DFT results

Formula	Space group	Case	Theory	Remark	Result
SrB2NbO6	No. 148	-	PBEsol	-	mean density of states in a window of roughly ±0.4 eV centred on E_F 0.672 states/eV per atom
Ta3W2Mo3	No. 166	neutral B at an interstitial site (B_i), calculated in a cell of 32 atoms	r2SCAN	-	mean density of states in a window of roughly ±0.4 eV centred on E_F 0.515 states/eV per atom
YAg8Al4	No. 12	Zn-on-Al substitution (ZnAl), on 1 of 8 sublattice sites	r2SCAN	-	mean density of states in a window of roughly ±0.4 eV centred on E_F 0.331 states/eV per atom
ZrTiN2	No. 99	-	PBEsol	-	mean density of states in a window of roughly ±0.4 eV centred on E_F 0.391 states/eV per atom
D022 TaPd3	-	-	r2SCAN	-	mean density of states in a window of roughly ±0.4 eV centred on E_F 0.367 states/eV per atom
Ti5V3C4	No. 8	neutral C vacancy (Vac_C) (site 1 of 4), calculated in a cell of 36 atoms	HSE06	-	mean density of states in a window of roughly ±0.4 eV centred on E_F 0.523 states/eV per atom
Au6AgIn2Sb	Cm	-	HSEsol	-	mean density of states in a window of roughly ±0.4 eV centred on E_F 0.248 states/eV per atom
Sc4CNO2	No. 139	-	PBEsol	-	mean density of states in a window of roughly ±0.4 eV centred on E_F 0.194 states/eV per atom
Mg2Ga5	No. 139	Cu-on-Mg substitution (CuMg), on 1 of 12 sublattice sites	HSE06	-	mean density of states in a window of roughly ±0.4 eV centred on E_F 0.223 states/eV per atom
L21 NbRu2Al	-	Au-on-Nb substitution (AuNb), on 1 of 8 sublattice sites	PBEsol	-	mean density of states in a window of roughly ±0.4 eV centred on E_F 0.290 states/eV per atom
Hf2NbCN2	No. 107	-	SCAN	-	mean density of states in a window of roughly ±0.4 eV centred on E_F 0.306 states/eV per atom
Mg9InGa2	P4/mmm	-	r2SCAN	-	mean density of states in a window of roughly ±0.4 eV centred on E_F 0.372 states/eV per atom
Ca2Rh3Pt	R-3m	-	SCAN	-	mean density of states in a window of roughly ±0.4 eV centred on E_F 0.777 states/eV per atom
NbMo11Al4	No. 38	neutral Nb-on-Mo antisite defect (NbMo) (site 1 of 6), calculated in a cell of 32 atoms	rev-vdW-DF2	-	mean density of states in a window of roughly ±0.4 eV centred on E_F 0.427 states/eV per atom
cubic perovskite BaNbO3	No. 221	Mn-on-Nb substitution (MnNb), 25% Mn-doped	WC	-	mean density of states in a window of roughly ±0.4 eV centred on E_F 0.263 states/eV per atom; spin polarization near the Fermi level -6.05 %; total spin magnetic moment of the cell 3.907 μB; largest local spin magnetic moment μ_spin 4.124 μB
Mg2RhIn3	Pmma	-	AM05	-	mean density of states in a window of roughly ±0.4 eV centred on E_F 0.347 states/eV per atom
Nb3Co8Al	No. 47	-	r2SCAN	doubtful: the average over energy may be far from the value at the Fermi level itself, and can even change the other way	mean density of states in a window of roughly ±0.4 eV centred on E_F 0.562 states/eV per atom
NbTi5C6	P-3m1	Mg substituting for Ti (site 1 of 3), 1 in 20	r2SCAN+D3(BJ)	-	mean density of states in a window of roughly ±0.4 eV centred on E_F 0.189 states/eV per atom
Y3Rh2AuIn3	No. 157	neutral In-on-Rh antisite defect (InRh), calculated in a cell of 27 atoms	r2SCAN	-	mean density of states in a window of roughly ±0.4 eV centred on E_F 0.557 states/eV per atom
A15 Mo3Pt	No. 223	Pd-on-Pt substitution (PdPt), on 1 of 8 sublattice sites	HSE06	-	mean density of states in a window of roughly ±0.4 eV centred on E_F 0.784 states/eV per atom
Cu6MoO8	No. 200	As-on-O substitution (AsO), on 1 of 16 sublattice sites	r2SCAN	doubtful: the cells may be in different spin or electronic states, so their differences needn't come from the stated change	mean density of states in a window of roughly ±0.4 eV centred on E_F 0.364 states/eV per atom; spin polarization near the Fermi level -15.12 %; total spin magnetic moment of the cell 2.928 μB
MgGa	No. 63	In-on-Mg substitution (InMg), on 1 of 12 sublattice sites	LDA	-	mean density of states in a window of roughly ±0.4 eV centred on E_F 0.289 states/eV per atom
Pt5PbSi	No. 123	-	LDA	-	mean density of states in a window of roughly ±0.4 eV centred on E_F 0.236 states/eV per atom
Nb7Ru	I4/mmm	-	PBEsol	-	mean density of states in a window of roughly ±0.4 eV centred on E_F 0.863 states/eV per atom